Computed values

* (001)-oriented orthorhombic cesium chromium oxide Cs2CrO4 surface (space group Pnma, No. 62), no spin: r²SCAN ionisation energy 5.37 eV
* ZrTi2O6 (space group P1): HSE06 computed bandgap 4.38 eV
* (012)-oriented monoclinic Ni4Ge3Si surface (space group P2_1/m, No. 11), no spin: r²SCAN E_surf 1.39 J/m^2
* monoclinic tin hydride SnH4 (space group C2/c, No. 15): HSE06 computed bandgap 5.98 eV
* orthorhombic potassium calcium vanadium fluoride KCaV2F9 (space group C222_1, No. 20): r²SCAN+U computed bandgap 1.86 eV
* palmierite-type Ba3V2O8: r²SCAN ion-clamped dielectric constant 3.68, minimum optical vibrational frequency 41 cm⁻¹, maximum zone-center phonon frequency with LO-TO splitting 935 cm⁻¹, largest principal refractive index 1.93, largest principal Born effective charge of V 3.46 e
* Gd3GaO6 (space group Cmc21): HSE06, on the structure from r²SCAN, of the electrons alone, at long wavelengths double refraction 0.033, RI 1.952
* triclinic Ca2TiSnSi2O10 (space group P-1, No. 2), temperature: 300, mass of: Ca, mass: 20.0: Boltzmann equation in r²SCAN, with Ca's mass set to 20 wave-like tunneling fraction of the lattice thermal conductivity at room temperature from the Boltzmann transport equation in r2SCAN with the mass of one element altered 21.00 %, 4-phonon to total scattering rate ratio τ_4ph⁻¹/τ_tot⁻¹ for heat-carrying modes with one element's mass rescaled (phonon BTE, r2SCAN, 300 K) 21.0 %, κ-weighted median phonon MFP at room temperature with mass substitution on one element (Boltzmann transport, r2SCAN meta-GGA) 14.8 nm, r2SCAN phonon thermal conductivity in the a direction at room temperature from Boltzmann transport theory with one element's mass artificially altered 2.84 W/(m·K), phonon thermal conductivity along the b axis at room temperature from r²SCAN Boltzmann transport calculations with the mass of one atomic species modified 3.31 W/(m·K), c-axis lattice thermal conductivity at room temperature from the Boltzmann transport equation in r2SCAN with the atomic mass of one element altered 2.53 W/(m·K)